| Crystal | Space group | System | Theory | Remark | Result | experiment |
|---|---|---|---|---|---|---|
| Nb3N | Pnma | Zr dopant on a Nb site (Zr_Nb) (14-fold site), 1 in 24 | N12 | - | density of states within about 0.4 eV of the Fermi energy 0.580 states/eV per atom | - |
| ZnRh2Y2 | Immm | - | r²SCAN | - | cell parameter a 4.109 Å; b-axis lattice constant 5.865 Å; lattice parameter c 8.211 Å | - |
| Al2PSb | R3m | (11-20) surface, 6.2 Å film | r²SCAN | - | valence band maximum below the vacuum level 5.28 eV | - |
| WTa2Se2Te4 | P3m1 | As dopant on a Se site (As_Se) (site 1 of 2), 1 in 8 | r2SCAN+rVV10 | - | cell parameter a 3.548 Å; lattice parameter c 21.13 Å; mean distance between the dopant and its 3 nearest neighbours 2.577 Å; volume change per atom -0.414 % | - |
| Ag3Pd13 | Amm2 | - | r²SCAN | - | cell parameter a 7.853 Å; b-axis lattice constant 7.933 Å; lattice parameter c 7.868 Å | - |
| WTa8 | I4/mmm | neutral H interstitial defect (H_i), 27-atom cell | GGA-PBEsol | - | density of states within about 0.4 eV of the Fermi energy 1.092 states/eV per atom | - |
| Hf2S3Te | C2/m | nanosheet, 1 layer | rVV10 | doubtful | EA 5.12 eV | - |
| A15 Mo3Ge | - | - | PBEsol+DMFT | - | largest persistent d-electron local moment in the paramagnet 0.070 μ_B; largest instantaneous d-shell moment m_inst 1.747 μ_B | - |
| Ni3Pt4Co | C2/m | neutral Ni antisite on the Pt site (Ni_Pt) (next to 6 Ni and 6 Pt), 24-atom cell | r2SCAN+rVV10 | - | density of states within about 0.4 eV of the Fermi energy 0.744 states/eV per atom; spin polarisation near the Fermi level -53.72 %; total spin moment per cell 17.62 μ_B; maximum local spin moment 2.114 μ_B | - |
| Ag4YMg6 | P-6m2 | Li dopant on a Mg site (Li_Mg) (4-fold site), 1 in 18 | HSE | - | substitutional energy 0.04 eV | - |
| mitrofanovite Pt3Te4 | - | N dopant on a Te site (N_Te) (site 2 of 2), 1 in 16 | PET-OMAD-S (machine-learned potential) | - | substitutional energy 3.21 eV | - |
| In3AuZr4 | P4/mmm | neutral In-site vacancy (V_In) (site 1 of 2), 32-atom cell, from the pure elements | PET-OMAD-S (machine-learned potential) | - | energy of formation 2.48 eV | - |
| Ti3Pb2SrO9 | Pm | neutral Pb-site vacancy (V_Pb) (site 1 of 2), 30-atom cell | r2SCAN50 | - | calculated largest energy gap near the Fermi level 4.333 eV; calculated HOMO-LUMO energy gap ΔE_HL 4.333 eV | - |
| AlZn8Sc3 | R3m | Sn dopant on an Al site (Sn_Al), 1 in 4 | GGA-PBEsol | - | density of states within about 0.4 eV of the Fermi energy 0.698 states/eV per atom | - |
| CdRbK3P2 | R3m | - | GGA-PBEsol | - | B_0 17 GPa | - |
| In2ZnAg9 | P4/mmm | Cd dopant on an In site (Cd_In), 1 in 4 | GGA-PBEsol | - | density of states within about 0.4 eV of the Fermi energy 0.294 states/eV per atom | - |
| Cs2GeF2Cl4 | I4/mmm | Al substituting for Ge, 1 in 4 | PET-OMat-S (machine-learned potential) | - | substitutional energy -2.20 eV | - |
| Ag2ZnSiS4 | Pmn21 | (010) surface, 13.8 Å film | r²SCAN | - | γ_surf 0.26 J/m^2 | - |
| InZnAu14 | P4/mmm | - | optB86b-vdW | - | density of states within about 0.4 eV of the Fermi energy 0.324 states/eV per atom | - |
| Ca3Pd2Sn3 | P-1 | neutral Sn vacancy (3-fold site), 32-atom cell | HISS | - | density of states within about 0.4 eV of the Fermi energy 0.317 states/eV per atom | - |
| SrBa2S3 | - | film, in (100) orientation,, about 11 Å thick ({110} on the underlying cubic axes) | HSE | - | EA 1.62 eV | - |
| IrScLiSb | F-43m | (110) surface, 9.0 Å film | r2SCAN+D3(BJ)-ATM | - | calculated band gap 0.00 eV | - |
| TaHf2S4Se2 | P3m1 | Y dopant on a Ta site (Y_Ta), 1 in 4 | r2SCAN+rVV10 | - | substitutional energy -2.82 eV | - |
| ZnRh3W2 | P4/mmm | (110) surface, 7.8 Å film | HSEsol | - | electron work function 4.79 eV | - |
| Zr4GeSi | P4/mcc | neutral H interstitial defect (H_i), 24-atom cell | GGA-PBEsol | - | density of states within about 0.4 eV of the Fermi energy 0.523 states/eV per atom | - |
| AlAuS2 | C2/c | - | PET-MAD-S 1.6 (machine-learned potential) | - | B_0 84 GPa | - |
| wurtzite InAs | P6_3mc | - | HISS | - | effective mass of electrons 0.05 mₑ | InAs (cubic, F-43m): electron mass = 0.022 m_e |
| AlInTe3 | P2_1/c | (100) surface, 12.4 Å film | r²SCAN | - | EA 4.46 eV | - |
| VAgK2Cl6 | P-3m1 | (10-10) surface, 5.9 Å film | HSE | - | EA 3.65 eV | - |
| Ga2AlPAs2 | P3m1 | - | r²SCAN | - | cell parameter a 3.961 Å; lattice parameter c 19.39 Å | - |
| MnSbSe2Br | Pnma | (001) surface, 12.7 Å film | DFT-LDA | not the ground state | net magnetic moment μ 1.00 μB per atom | - |
| SnPd2Ti2 | R-3m | (10-11) surface, 3.7 Å film | MS0 | doubtful: it includes the strain energy of another functional's geometry | γ_surf 1.83 J/m^2 | - |